First-principles data

SiO2 [P42/mnm] (rutile-type structure, in tension along [100], other stresses relaxed) was studied in r2SCAN, where its small-strain Young's modulus equals 339 GPa.

GeTe (germanium(II) telluride) [R3m, No. 160] (polar rhombohedral structure, uniaxial tension along [10-11], other stresses relaxed) was studied in r2SCAN, where its small-strain Young's modulus equals 29.9 GPa.